r2SCAN+rVV10 predicts that Fm-3m Pt(111) on P63mc CdSe(11-20), fit 4 has a shortest distance across of 2.39 Å and an interface dipole of 1.28 eV.
r2SCAN+rVV10 gives a film of iron palladium (001) (P4/mmm) on lanthanum(0001) (P6<sub>3</sub>/mmc) a work of separation of 3.30 J/m², a shortest distance across of 2.68 Å and a contact potential of 1.30 eV.